Crystal  Space group  Functional  Remark  Energy per atom referenced to the P21/c structure [meV atom⁻¹]
orthorhombic strontium orthogermanate (Sr2GeO4)  Ama2  PET-MAD-S 1.6+D3(BJ) (machine-learned potential)  -  62.95
anatase-type TaNO  -  DFT-HSE06  doubtful: it includes the strain energy of another functional's geometry  65.34
GeO2  I41/amd  DFT (LDA)  doubtful: it includes the strain energy of another functional's geometry  -79.16
anatase-type ZrO2  I41/amd  DFT-r2SCAN  -  48.03